Computed values

Q: What does r²SCAN+rVV10 give for rhombohedral KNa2PrCl6 [#146]?
A: The E_f is -2.38 eV atom⁻¹.